crystal  system  theory  remark  net Ru growth per cycle (300 °C) [atoms/nm²]
thermal ALD of Ru on Ru(0001) using Ru(tmm)(CO)3 and N2H4  doses: 10 Pa for 2 s then 100 Pa for 10 s, with 5 s purges, tmm: trimethylenemethane  a mean-field microkinetic model on rev-vdW-DF2 (worse than guessing on published processes)  this model missed its lab check; the model has no sink for the precursor's carbon, so any that stays limits growth; self-limited growth, with solid C favoured  3.8